First-principles data

HSE06 run on Al1 Hf1 Rh1 (Pnma, no. 62), substitutional Sn impurity at the Al site (SnAl), sublattice concentration 1/8 finished: DOS within ~0.4 eV of EF = 0.339 states/eV per atom
HISS run on ScPdIn2 (C2/m), Pb substituting for In (12-fold site), 1 in 16 finished: DOS within ~0.4 eV of EF = 0.433 states/eV per atom
BEEF-vdW run on Cu1 Nb4 Ru1 W2 (R3̄m, no. 166), neutral W-site vacancy (VW), 32-atom simulation cell finished: DOS within ~0.4 eV of EF = 0.661 states/eV per atom
PBEsol run on Cu1 Pd1 Rh1 Ti1 (Pmmm, no. 47), neutral Ti-on-Cu antisite defect (TiCu), 32-atom simulation cell finished: DOS within ~0.4 eV of EF = 0.565 states/eV per atom
HSE12s run on Si1 Ta1 V1 (P6̄2m, no. 189) finished: DOS within ~0.4 eV of EF = 0.157 states/eV per atom, spin polarisation near the Fermi level = -10.61 %, largest on-site spin moment = 1.746 μB
v2-sregTM run on Ag1 Al5 Ti1 (Cm, no. 8) finished: DOS within ~0.4 eV of EF = 0.473 states/eV per atom
r²SCAN+SOC run on Ag2 Au3 In4 (P3m1, no. 156), neutral In-on-Ag antisite defect (InAg) (10-fold site), 36-atom simulation cell finished: DOS within ~0.4 eV of EF = 0.334 states/eV per atom
HSE06 run on Nb5 Te4 (I4/m, no. 87) finished: DOS within ~0.4 eV of EF = 0.439 states/eV per atom
PBEsol run on Sc4Pd3Zn (P4/mmm), neutral Sc vacancy (next to 8 Pd and 6 Sc), 32-atom cell finished: DOS within ~0.4 eV of EF = 0.703 states/eV per atom
HSE06 run on Ni1 Ti2 (Fd3̄m, no. 227), substitutional Ge impurity at the Ni site (GeNi), sublattice concentration 1/8 finished: DOS within ~0.4 eV of EF = 0.555 states/eV per atom
r2SCAN run on HfZrW2C4 (C2/m), neutral Hf vacancy, 32-atom cell finished: DOS within ~0.4 eV of EF = 0.197 states/eV per atom
r2SCAN run on Nb1 O6 Pb2 Ti1 (P4/mmm, no. 123), substitutional Sb impurity at the Pb site (SbPb), sublattice concentration 1/8 finished: DOS within ~0.4 eV of EF = 0.325 states/eV per atom
r2SCAN run on P2 Ru3 (P3̄m1, no. 164), neutral P-site vacancy (VP), 30-atom simulation cell finished: DOS within ~0.4 eV of EF = 0.605 states/eV per atom
r²SCAN+SOC run on Au1 Pt8 (I4/mmm, no. 139), neutral Au-on-Pt antisite defect (AuPt) (next to 1 Au and 11 Pt), 27-atom simulation cell finished: DOS within ~0.4 eV of EF = 1.226 states/eV per atom
LDA run on Ni3Si (Pm-3m), Rh substituting for Si, 1 in 8 finished: DOS within ~0.4 eV of EF = 0.943 states/eV per atom
HSE06+D3(BJ) run on Re1 S6 Se2 Ta3 (Cm, no. 8), substitutional P impurity at the Se site (PSe), sublattice concentration 1/4 (remark: doubtful: the cell isn't fully relaxed) finished: DOS within ~0.4 eV of EF = 0.261 states/eV per atom
r2SCAN run on Mn2 Rh3 Sb1 (P3̄m1, no. 164) finished: DOS within ~0.4 eV of EF = 0.308 states/eV per atom, spin polarisation near the Fermi level = 42.41 %, largest on-site spin moment = 3.982 μB
HSE06 run on TiAl (titanium aluminide) (Pmma, no. 51), substitutional Mo impurity at the Ti site (MoTi) (next to 6 Al and 6 Ti), sublattice concentration 1/16 finished: DOS within ~0.4 eV of EF = 0.680 states/eV per atom
HSE06 run on Sr2IrPdO6 (P-1), neutral Sr vacancy, 30-atom cell finished: DOS within ~0.4 eV of EF = 0.091 states/eV per atom, spin polarisation near the Fermi level = 71.16 %, net μ_spin per cell = 7 μB, largest on-site spin moment = 1.203 μB
HISS run on Zr6FeZn (C2/m), neutral Zr vacancy (12-fold site), 32-atom cell finished: DOS within ~0.4 eV of EF = 0.680 states/eV per atom, spin polarisation near the Fermi level = -3.56 %, net μ_spin per cell = 4.562 μB, largest on-site spin moment = 2.946 μB
vdW-DF3-opt2 run on In5 La1 Ru1 (P4/mmm, no. 123) finished: DOS within ~0.4 eV of EF = 0.456 states/eV per atom
r2SCAN run on As1 P2 Sb3 Sc6 (C2/m, no. 12), neutral Sb-on-P antisite defect (SbP), 36-atom simulation cell finished: DOS within ~0.4 eV of EF = 0.189 states/eV per atom
PBEsol run on C1 Ga2 N1 V6 (C2/m, no. 12) finished: DOS within ~0.4 eV of EF = 0.733 states/eV per atom, energy relative to the composition-weighted average of V₃GaC and V₃GaN in their Cmcm forms = -1.454 meV atom⁻¹
r2SCAN run on ZrAuCu4 (F-43m), neutral Cu-on-Au antisite, 24-atom cell finished: DOS within ~0.4 eV of EF = 0.434 states/eV per atom
MS2 run on RuO₂ (ruthenium dioxide) (Pa3̄, no. 205), substitutional Cr impurity at the Ru site (CrRu), sublattice concentration 1/8 finished: DOS within ~0.4 eV of EF = 0.484 states/eV per atom, spin polarisation near the Fermi level = -4.98 %, net μ_spin per cell = 1.982 μB, largest on-site spin moment = 2.571 μB
MS0 run on tetragonal perovskite SRO (I4/mcm, no. 140), substitutional Hf impurity at the Sr site (HfSr), sublattice concentration 1/8 finished: DOS within ~0.4 eV of EF = 0.344 states/eV per atom, spin polarisation near the Fermi level = -87.73 %, net μ_spin per cell = 14 μB, largest on-site spin moment = 1.263 μB
PBEsol run on Mo3S3I (R-3) finished: DOS within ~0.4 eV of EF = 0.473 states/eV per atom
LDA run on Co1 Na2 Se2 (Ibam, no. 72), substitutional Au impurity at the Co site (AuCo), sublattice concentration 1/6 (remark: not the ground state) finished: DOS within ~0.4 eV of EF = 0.719 states/eV per atom, spin polarisation near the Fermi level = -40.13 %, net μ_spin per cell = 14.12 μB, largest on-site spin moment = 2.039 μB
PBEsol run on Ba3 In4 Ir4 (I4̄2m, no. 121), neutral N interstitial (Nᵢ), 33-atom simulation cell finished: DOS within ~0.4 eV of EF = 0.648 states/eV per atom
BEEF-vdW run on NbSe2 (Cm), Sb substituting for Se (site 2 of 2), 1 in 24 (remark: doubtful: the cells may differ in a second way, such as a distortion that only some of them made, so their differences needn't come from the stated change) finished: DOS within ~0.4 eV of EF = 0.684 states/eV per atom
r2SCAN run on Ba3 Ga1 O5 (I4/mcm, no. 140), neutral Ba-site vacancy (VBa) (8-fold site), 36-atom simulation cell finished: DOS within ~0.4 eV of EF = 1.142 states/eV per atom
r2SCAN run on Mg4IrPdGe2 (P-6m2) finished: DOS within ~0.4 eV of EF = 0.173 states/eV per atom